Ti3TaS4Se4 in P3m1, no. 156, with the lattice vectors of TaMo3S4Se4 by HSE06+D3(BJ) → electronic density of states near the Fermi level (within about 0.4 eV) 0.279 states/eV per atom
AlTi2 in P63/mmc, no. 194, with the lattice vectors of Ti2Sn by PBEsol → electronic density of states near the Fermi level (within about 0.2 eV) 1.320 states/eV per atom
NiCo2W in I4/mmm, no. 139 by vdW-DF2 → heat of formation -0.04 eV per atom
InLuB2O6 in R-3, no. 148 by r2SCAN → ρ_calc 6.217 g cm⁻³, mean nearest-neighbour distance 1.542 Å, lattice constant a 4.876 Å, c-axis lattice parameter 15.86 Å, ⟨d⟩ from the In site to its 6 NNs 2.174 Å